Simulation summary

Q: What does PBEsol with a finer k-mesh on r²SCAN+rVV10 geometries give for a ferroelectric Pca2_1 Hf0.5Zr0.5O2(001) film sandwiched between N-terminated TiN(111) electrodes under short-circuit conditions (8 cation planes thick, ordered alloy, rock-salt TiN strained to fit the film, abrupt single-domain model, polarization counted from cubic fluorite, with 1/2 O added and 1/2 H added for each outermost cation at its top interface, polarized away from the top interface) (remark: the same calculation in HSE06 missed its lab check; an electrode reconstructed)?
A: The electron barrier (interface that the polarization points away from) is 2.92 eV, the electron barrier (interface that the polarization points toward) is 3.94 eV, the hole barrier (interface that the polarization points away from) is 1.18 eV and the hole barrier (interface that the polarization points toward) is 0.15 eV.

Q: What does LDA on r²SCAN+rVV10 geometries give for a short-circuited ZrN(111)/ZnO(0001)/ZrN(111) capacitor with a wurtzite film and N-terminated electrodes (8 cation planes thick, rock-salt ZrN strained to fit the film, abrupt single-domain model) (remark: the same calculation in HSE06 missed its lab check; carriers spilled into the film in r2SCAN+rVV10, so barriers and fields reflect a pinned band edge, not the interface)?
A: The electron barrier (interface that the polarization points away from) is 0.95 eV, the electron barrier (interface that the polarization points toward) is -0.25 eV, the hole barrier (interface that the polarization points away from) is -0.18 eV and the hole barrier (interface that the polarization points toward) is 1.02 eV.

Q: What does RPBE on r²SCAN+rVV10 geometries give for a short-circuited capacitor of tetragonal P4mm KNbO3(001) with Ni-terminated NiAl(001) electrodes (16 cation planes thick, ending in NbO2 below and KO above, CsCl-type NiAl strained to fit the film, abrupt single-domain model, polarized toward the top interface, reached by spontaneous reversal from the opposite polarity) (remark: the same calculation in HSE06 missed its lab check; sensitive to the k-mesh; carriers spilled into the film in r2SCAN+rVV10, so barriers and fields reflect a pinned band edge, not the interface)?
A: The electron barrier (interface that the polarization points away from) is -0.05 eV, the electron barrier (interface that the polarization points toward) is -0.16 eV, the hole barrier (interface that the polarization points away from) is 1.69 eV and the hole barrier (interface that the polarization points toward) is 1.81 eV.

Q: What does HSE06 band edges on the r²SCAN+rVV10 line-up give for a ferroelectric Pca2_1 Hf0.5Zr0.5O2(001) film sandwiched between Ta-terminated TaN(111) electrodes under short-circuit conditions (8 cation planes thick, ordered alloy, rock-salt TaN strained to fit the film, abrupt single-domain model, polarization counted from cubic fluorite, with 1/2 F added for each outermost cation at its top interface, polarized away from the top interface) (remark: this method missed its lab check; an electrode reconstructed)?
A: The electron barrier (interface that the polarization points away from) is 1.78 eV, the electron barrier (interface that the polarization points toward) is 2.22 eV, the hole barrier (interface that the polarization points away from) is 4.00 eV and the hole barrier (interface that the polarization points toward) is 3.56 eV.